crystal & space group & system & functional & remark & result \\
\hline
Si(001)–SiO2 interface model 2 & - & mean line of the regular Si atoms inside the amorphous SiO2 in a stack & PBEsol on HSE06 geometries & one small model of the interface; the frozen core made Si's shifts 12% too large in test molecules & standard deviation over atoms of the initial-state Si 2p shift 0.16 eV \\
monoclinic hafnium dioxide & - & palladium-for-hafnium substitution, M_tot = 0 μ_B at q = 0, M_tot = 1 μ_B at q = -1 & HSE06 + one-dimensional multiphonon theory & the host also self-traps holes; other routes probably dominate; depends on where the coupling is taken; such values missed their lab check badly, and real capture can be far faster & direct multiphonon capture cross-section at 300 K (hole capture at charge -1) 6e-20 cm²; direct multiphonon capture cross-section at 150 K (hole capture at charge -1) 3.3e-20 cm²; direct multiphonon capture cross-section at 450 K (hole capture at charge -1) 1.5e-19 cm²; direct multiphonon capture coefficient at 300 K (hole capture at charge -1) 4e-13 cm³/s; activation energy of the capture cross-section near 300 K (hole capture at charge -1) 0.05 eV \\
an extra Ru atom in amorphous Ru50Ti50 & - & relaxed from the largest voids, mean over sites & r2SCAN & a learned potential made the glass & Bader charge of Ru (at the easiest hop's saddle) -1.16 e; Bader volume of Ru (at the easiest hop's saddle) 20.2 Å³; magnetic moment of Ru (at the easiest hop's saddle) 0.0 μB; distance from Ru to its nearest atom (at the easiest hop's saddle) 2.34 Å \\
reaction Ti(CH3NCH2)(N(CH3)2)3* → Ti(N(CH3)2)3* + CH3NCH2* on Al-terminated γ-TiAl(110) & - & - & harmonic transition-state theory on r2SCAN+rVV10//rev-vdW-DF2 & the same calculation in rev-vdW-DF2 missed its lab check on barriers; the energy of spin polarization is rev-vdW-DF2's; a lower path, on which other bonds change too, may exist; the slab's lower magnetic state isn't used & log10 of the forward rate constant in s⁻¹ (200 °C) 5.9; log10 of the forward rate constant in s⁻¹ (300 °C) 7.3; log10 of the forward rate constant in s⁻¹ (400 °C) 8.3; log10 of the backward rate constant in s⁻¹ (300 °C, per site at unit coverages) -0.9 \\
surface reaction NH(ads) → H(ads) + N(ads) on Rh(211) & - & - & RPBE//rev-vdW-DF2 & - & activation barrier from the adsorbed reactant 1.09 eV \\
β-Si3N4(0001) termination carrying 6.0 NH2 + 6.0 NH per nm² & - & C atom (bonded to 2 H, C and Ga; one of 3 alike) of intact adsorbed GaEt3, surface coverage 0.67 nm⁻² & r2SCAN on r2SCAN+rVV10 geometries & - & Bader charge of C (ground state) -0.28 e; Bader charge of C (with the core hole, counting its charge) -1.14 e; adsorbate's gain of Bader electrons with the core hole (which overstates the charge transfer) 0.09; range of the initial-state C 1s shifts over the like atoms (highest less lowest) 0.12 eV \\
wurtzite GaN & P63mc & vacancy of Ga next to a vacancy of N, net spin 1 μB at charge -1 and 0 μB at charge -2 & r2SCAN & such values missed their lab check & emission width at 0 K (electron capture at charge -1) 0.40 eV; emission width at 0 K (hole capture at charge -2) 0.30 eV \\
elemental silicon (Si) & - & carbon in an interstitial position next to a substitutional gallium dopant, charge 0, spin 1/2, about C2v symmetry, nucleus: Si with 1 Ga at 2.32 Å and 3 Si at 2.33 to 2.34 Å, 3.51 Å from the atom with the most spin, mean of 2 alike & DD-PBE0 on HSE06 geometries & - & net spin on the atom (in its Voronoi cell) 0.036 electrons \\
gaseous [InMe2(NMe2)]2 & - & - & PBE0-D3(BJ) & - & In-C distance (centre to ligand) 2.160 Å; In-N distance (centre to ligand) 2.244 Å; intrinsic atomic orbital charge on the central In 0.95 e; Bader charge on the central In 1.38 e; distance between the two central atoms 3.263 Å \\
gas-phase ion-pair formation e⁻ + CoCp → Co⁺ + Cp⁻ + e⁻ & - & - & ωB97M-V//ωB97X-D3(BJ) & not checked against measurements; unsure, as CCSD(T) disagrees & thermochemical threshold energy at 0 K 8.54 eV \\
surface decomposition of SiBrI* to SiI* + Br* on the Si termination of NbSi2(10-12) & - & - & harmonic transition-state theory on RPBE//rev-vdW-DF2 & - & log10 of the forward rate constant in s⁻¹ (200 °C) 10.2; log10 of the forward rate constant in s⁻¹ (300 °C) 10.6; log10 of the forward rate constant in s⁻¹ (400 °C) 10.8 \\
CoCl* → Co* + Cl* on Si-terminated CoSi2(111) & - & - & optB88-vdW//rev-vdW-DF2 & the same calculation in rev-vdW-DF2 missed its lab check & activation barrier from the adsorbed reactant 0.46 eV \\
surface dissociation step HCN* + * → CH* + N* on Al/Ir-terminated IrAl(110) & - & - & harmonic transition-state theory on r2SCAN+rVV10//rev-vdW-DF2 & the same calculation in rev-vdW-DF2 missed its lab check on barriers & log10 of the forward rate constant in s⁻¹ (200 °C) -3.6; log10 of the forward rate constant in s⁻¹ (300 °C) -0.7; log10 of the forward rate constant in s⁻¹ (400 °C) 1.3; log10 of the backward rate constant in s⁻¹ (300 °C, per site at unit coverages) 2.3; log10 of the reaction probability per collision from the gas (300 °C) -4.3 \\
single Ca atom on freestanding pristine monolayer GaSe & - & - & rev-vdW-DF2 on r2SCAN+rVV10 geometries & the same calculation in r2SCAN+rVV10 missed its lab check & binding energy (at its deepest site, against the free atom, positive if bound) 1.51 eV; energy relative to the free atom (at the transition state for passing through) 0.03 eV \\
gaseous Sb(tBu)Cl2 & - & - & PBE0-D3(BJ) & - & dipole moment 3.31 D; HOMO energy -7.13 eV; computed HOMO-LUMO gap 5.65 eV; zero-point energy 324.0 kJ/mol; standard entropy at 298 K 425 J/(mol K); harmonic wavenumber of the strongest infrared band 3023 cm-1 \\
TiN(111), with a full layer of O in the places of the next N, after adsorbing 12.9 Cl per nm² & - & 0.93 nm² cell & RPBE//r2SCAN+rVV10 & a rebuilt layer, which a real surface needn't reach & work function 6.70 eV; change in work function from the unmodified surface 1.33 eV \\
missing oxygen atom in amorphous Ga-Zn oxide with an Ga-to-Zn atomic ratio of 1:2 & - & site-averaged (4 sites), O site coordinated by 2 Ga + 1 Zn & HSE06 & a learned potential made the glass; not checked against measurements; the RPA puts such levels lower in energy & transition level below conduction band (+2/0) 0.01 eV; transition level below conduction band (+2/0, after any downhill hop at each charge) 0.02 eV; transition level below conduction band (+2/0, with both charges kept at one site) 0.48 eV \\
beta-gallia & - & chromium-for-gallium substitution, defect density 1e20 cm⁻³, oct. Ga site, charge state 0, 2S = 3 & r2SCAN + T-matrix and Boltzmann transport & this method missed its lab check; leaves out scattering by the defect's spin or reorientation; the longest shear waves are probably too slow & mean phonon-defect scattering rate from the force-constant change alone (1 THz) 0.026 ns⁻¹ \\
vacant O site near the boundary between non-crystalline HfO2 and non-crystalline In2O3 & - & 0.5 Å into the amorphous In2O3 from interface 2, total charge +1, reaction: H in the O vacancy → the vacancy + H on a nearby anion & HISS & one path at one site in one model; an end point may not be fully relaxed; may include a change elsewhere in the stack; the products have a lower arrangement; not checked against measurements & reverse barrier 0.75 eV; reaction energy (final less initial state) 0.43 eV \\
the aqueous oxidation of the Ge-H bond of GeH(GeH3)2-H (a cluster model of germanium) by HO2⁻ & - & 4 further explicit waters, etchant at 1 mol/L, one-step oxidation & PBE0-D3(BJ)/SMD//B3LYP-D4 & this method missed its lab check; B3LYP-D4 and ωB97M-V disagree, so the saddle may be misplaced; ωB97M-V's barriers for Ge and SiGe are far above those from measured etch rates & Gibbs energy barrier at 25 °C (largest rise from the reactants or any minimum reached first) 104.5 kJ/mol; log10 of the Eyring rate per bond in s⁻¹ (25 °C, 1 mol/L of etchant) -5.5 \\
Ti substituting for Ru at the Σ5 (310)[001] symmetric tilt grain boundary in CsCl-type RuAl & - & 1.18 solute atoms per nm² & LAK + Landauer transport & the same calculation in r2SCAN missed its lab check on pure metals' clean boundaries; may not be converged & specific resistance added to the clean boundary's 0.010 fΩ m²; specific resistance 2.58 fΩ m²; mean electron reflection probability 77.0 %; Landauer conductance per area 0.2986 ×10¹⁵ S/m² \\
cubic Sc2O3 & Ia-3 & interstitial Na, in the growth that favours it most, with chemical potentials relative to the elements of 0 eV for Na & r2SCAN with HSE06 band edges & a lower state may be missing; not checked against measurements & formation energy with Fermi level at valence band top (charge +1) -1.87 eV; formation energy with Fermi level at valence band top (charge 0) 3.05 eV; formation energy with Fermi level in mid gap 0.98 eV \\
single S adatom on 4% biaxially tensile-strained freestanding monolayer 2H-MoS2 & - & - & r2SCAN+rVV10 & not checked against measurements & formation energy when neutral (from α-S) 0.98 eV; formation energy when neutral (Mo-rich) 2.29 eV; formation energy when neutral (S-rich) 0.98 eV \\
Si-terminated IrSi(011) surface with one Si atom at 2.7 Å depth replaced by Ta & - & unit cell with b < a < c & BEEF-vdW on rescaled rev-vdW-DF2 geometries & the same calculation in rev-vdW-DF2 missed its lab check on pure metals; a whole plane shifted sideways, so it may depend on the slab's size; reference state: a whole plane shifted sideways, so it may depend on the slab's size & segregation energy (from the like site 4.5 Å deep, negative if this site is favored) -0.47 eV \\
fluorinated monoclinic ZrO2(-111), with 18.0 F per nm² & - & reaction Zr* + 4 F* + 3 SiBr4(g) → Zr vacancy + ZrFBr3(g) + 3 SiFBr3(g) at a top Zr atom (originally bonded to already come out onto the surface, 6.4 Å from its site, and has 6 F), in a rebuilt form of the surface, 1.33 nm² cell & rev-vdW-DF2//r2SCAN+rVV10 & r2SCAN+rVV10 missed its lab check on which materials etch; the surface has many rebuilt forms, and lower ones may exist; the surface is metastable, as it has a lower form & overall reaction energy per atom removed 1.23 eV \\
methylated amorphous SiO2 (a model of SiOCH), with 2.8 Si-CH3 and 1.4 OH per nm² & - & reaction O-H* + Ru(cymene)(chd) → O-Ru(cymene)(chd·H)* (Ru(cymene)(chd) = (1,3-cyclohexadiene)(p-cymene)ruthenium) at a full inhibitor layer of (dimethylamino)trimethylsilane (bound by SiMe3(NMe2) + H* → SiC3H9* + C2H7N; 0.7 per nm²), 1.45 nm² cell & HSE06-D3(BJ)//r2SCAN+rVV10 & not checked against measurements; from a constrained structure, not a true saddle; one patch of a glass that a learned potential made; the slab may have a lower form & transition-state energy (relative to the separated reactants) 0.91 eV; activation barrier (from the adsorbed state) 1.80 eV; shift of the transition-state energy by the inhibitor (inhibited less uninhibited surface, each at its best site) 0.90 eV \\
N on O's site in amorphous In-Ga-Zn oxide (In:Ga:Zn = 2:1:2) & - & at an O site originally bonded to Ga at 1.90 Å, In at 2.04 Å, In at 2.11 Å, Fermi level at the conduction band minimum, against ½N2 and ½O2 & DD-PBE0 & a learned potential made the glass; not checked against measurements, and a related check on crystals missed; one site in one model & formation energy (charge +1) 5.81 eV; formation energy (charge -1) 3.19 eV \\
a-InGaO (In:Ga = 3:1) & - & O atom (bonded to 4 In; 2.86 Å from the defect) at an O vacancy holding two H (charge 0; as two H on metals; the missing O was bonded to 2 In and 2 Ga; nearest metals Ga at 2.1 Å, In at 2.1 Å, Ga at 2.2 Å, In at 2.5 Å and Ga at 3.3 Å) & HSE06 on r2SCAN geometries & such values missed their lab check; a learned potential made the glass & quadrupole coupling C_Q of ¹⁷O 1.72 MHz \\
single Ti_Al defect 4.7 Å beneath the Al-terminated (001) surface of θ-CuAl2 & - & - & BEEF-vdW on rescaled rev-vdW-DF2 geometries & the same calculation in rev-vdW-DF2 missed its lab check on pure metals & substitution energy (Ti taken from solid Ti, Al returned to solid Al) -0.31 eV \\
Mo-for-Ta substitution in amorphous Ta50C25N25 & - & arithmetic mean over sites & RPBE on r2SCAN geometries & not checked against measurements; a learned potential made the glass; the electronic state varies in some hops; sites were chosen for an easy hop of the host's atom & barrier to hop into a neighbouring Ta vacancy 1.15 eV; activation energy of the vacancy hop relative to Ta's own (barrier difference less binding) 0.05 eV \\
a-InGaO (In:Ga = 1:1) & - & O atom (neighbours Ga at 1.88 Å (which has 5 O), Ga at 2.05 Å (5 O), In at 2.10 Å (5 O), In at 2.37 Å (6 O)), quenched structure 3, no defects, broadening of 1 eV, energy axis shifted so the ZnO peak matches experiment & LAK with a full core hole on r2SCAN geometries & not checked against measurements; a learned potential made the glass & peak cross-section of the O K-edge absorption (1st of 4 peaks) 1.10 Mb; peak cross-section of the O K-edge absorption (2nd of 4 peaks) 0.70 Mb; peak cross-section of the O K-edge absorption (3rd of 4 peaks) 0.84 Mb; peak cross-section of the O K-edge absorption (4th of 4 peaks) 0.44 Mb \\
clean Mo(110) surface & - & surface Mo atom (bonded to 10 Mo, and to N of the adsorbate; 0.1 Å above the adsorbate-free surface's top heavy atom) beside intact adsorbed SiMe3(NEt2), surface coverage 0.89 nm⁻² & PBEsol ΔSCF on r2SCAN+rVV10 geometries & its lab check passed, but had no case like this & core-level Mo 3d5/2 binding energy (from the Fermi level, calibrated to one measured line) 227.79 eV; core-level Mo 3d5/2 binding-energy shift (relative to the substrate's own line) -0.11 eV \\